DFT results

compound; symmetry; system; functional; remark; result
intermetallic FePt2Ni(110) slab; #47; 8.6 Å thick; GGA-PBE; -; work function Φ 5.18 eV
In2PSb(11-20) slab; #166; 8.0 Å thick; PET-OMAD-S (machine-learned potential); -; γ_surf 0.60 J/m^2
Y2AlSnGe2; C2/m; -; GGA-PBEsol; -; calculated energy band gap 0.00 eV
ScZnInO4; R3m; (11-20) surface, 5.1 Å film; SevenNet-0 (machine-learned potential); -; γ_surf 1.02 J/m^2
CuPt-ordered GaAlAs2; #160; neutral v(Al) defect, 28-atom host supercell; GGA-PBEsol; -; "average outward displacement of the defect's nearest neighbors -0.271 Å; largest displacement of a host atom 0.277 Å"
Hf2SnSiO8; #119; -; MACE-MPA-0 (machine-learned potential); -; E_f -2.91 eV/atom
Ta3Nb2C5 (tantalum niobium carbide); #12; W(Ta) defect (site 1 of 2), dopant: W, 11.1%; GGA-PBEsol; -; D(E) averaged from about 0.4 eV below to about 0.4 eV above E_F 0.341 states/eV per atom
Co3S4 (cobalt sulfide); #141; neutral Co(S) defect, 28-atom host supercell; GGA-PBEsol; -; "D(E) averaged from about 0.4 eV below to about 0.4 eV above E_F 0.721 states/eV per atom; spin polarization near the Fermi level -11.55 %; net μ_spin per cell 3.737 μB; largest local spin magnetic moment μ_spin 1.791 μB"
WMoS2Te2; #156; neutral Mo(W) defect, 24-atom host supercell, chemical potentials taken from the elemental phases; rev-vdW-DF2; -; energy of formation -0.44 eV
L12 NbRu3(111) slab; -; 4.5 Å thick; GGA-PBE; -; D(E) averaged from about 0.2 eV below to about 0.2 eV above E_F 1.270 states/eV per atom
ZrTiN2 (zirconium titanium nitride); #166; neutral Zr(Ti) defect, 28-atom host supercell; GGA-PBE; -; D(E) averaged from about 0.4 eV below to about 0.4 eV above E_F 0.397 states/eV per atom
Cd2HgSSe2(100) slab; #44; 8.5 Å thick; PBE+D3(BJ); -; ionization potential (IP) 5.60 eV
InGaAlSb3; Imm2; (010) surface, 6.7 Å film; DFT-LDA; doubtful: it includes the strain energy of another functional's geometry; γ_surf 0.66 J/m^2
Si4CGe3; #160; In(Si) defect (next to 4 Ge), dopant: In, 6.25%; GGA-PBEsol; -; D(E) averaged from about 0.4 eV below to about 0.4 eV above E_F 0.137 states/eV per atom
Zn2SSe; R3m; -; HSE06@PBE; -; calculated direct gap E_g,dir 2.599 eV
La3FeO6 (lanthanum iron oxide); #146; N(O) defect (next to 1 Fe), dopant: N, 16.7%; GGA-PBEsol; -; "unit cell dimension a 5.874 Å; c lattice constant 13.95 Å; mean distance between the dopant and the closest atom 1.768 Å; ΔV_atom/V_atom -0.884 %"
W2MoSi6 (tungsten molybdenum silicide); #71; (001) face, 9.7 Å thick; DFT-LDA; -; D(E) averaged from about 0.2 eV below to about 0.2 eV above E_F 0.513 states/eV per atom
Tl2SrPbI6; C2/m; -; GGA-PBE; doubtful: it includes the strain energy of another functional's geometry; enthalpy of mixing ΔH_mix from the Cmcm end members TlPbI3 and TlSrI3 1.176 meV/atom
intermetallic CoPtNiAl3; #12; -; GGA-PBE; -; "unit cell dimension a 8.162 Å; b-axis lattice constant 6.239 Å; c lattice constant 6.445 Å"
intermetallic NiCuAl5; #160; -; GGA-PBE; -; D(E) averaged from about 0.4 eV below to about 0.4 eV above E_F 0.388 states/eV per atom
NbPt2Si3 (niobium platinum silicide); #26; neutral v(Pt) defect (10-fold site), 24-atom host supercell; DFT-LDA; -; D(E) averaged from about 0.4 eV below to about 0.4 eV above E_F 0.367 states/eV per atom
In2GaAlN4 (indium gallium aluminum nitride); #156; (11-20) face, 6.7 Å thick; PBE0@PBE; -; calculated energy band gap 2.58 eV
K2BrCl; #123; neutral v(K) defect (next to 2 Br and 4 Cl), 32-atom host supercell; r2SCAN meta-GGA; doubtful: the moment doesn't fit the electron count, so bands are partly filled on this k-mesh; "net μ_spin per cell 0.807 μB; largest local spin magnetic moment μ_spin 0.129 μB"
Sc3InAl2N6 (scandium indium aluminum nitride); #5; neutral v(Al) defect (site 2 of 2), 36-atom host supercell, chemical potentials taken from the elemental phases; DFT-LDA; doubtful: it includes the strain energy of another functional's geometry; energy of formation 7.93 eV
CrB-type NiB; -; -; GGA-PBEsol; -; D(E) averaged from about 0.4 eV below to about 0.4 eV above E_F 0.309 states/eV per atom
C; -; F(C) defect in a sheet, 1 out of 32; GGA-PBE; -; "calculated width of the largest electronic gap close to E_F 0.308 eV; calculated gap between the highest occupied and lowest unoccupied levels 0.000 eV"
CsK3F4 (cesium potassium fluoride); #221; -; r2SCAN meta-GGA; -; "crystallographic density D_x 3.150 g/cc; mean nearest-neighbour distance 2.780 Å; unit cell dimension a 5.561 Å; average bond length from Cs to its 6 closest atoms 2.780 Å; average bond length from K to its 6 closest atoms 2.780 Å"
Hf2ZrTiN4 (hafnium zirconium titanium nitride); #10; Nb(Ti) defect, 1 out of 4; GGA-PBEsol; -; D(E) averaged from about 0.4 eV below to about 0.4 eV above E_F 0.373 states/eV per atom
Zn5S2Se2Te; I-4m2; -; r2SCAN meta-GGA; -; "unit cell dimension a 4.008 Å; c lattice constant 27.98 Å"
In2PAs; P-4m2; neutral In vacancy, 32-atom cell; GGA-PBEsol; -; "average outward displacement of the defect's nearest neighbors -0.383 Å; largest displacement of a host atom 0.493 Å"
PdSeS(100) slab; #29; 11.7 Å thick; PET-MAD-S 1.6 (machine-learned potential); -; γ_surf 0.71 J/m^2
MgAgAs-type TiPtGe; -; -; r2SCAN meta-GGA; -; "calculated width of the largest electronic gap close to E_F 1.082 eV; calculated gap between the highest occupied and lowest unoccupied levels 1.082 eV"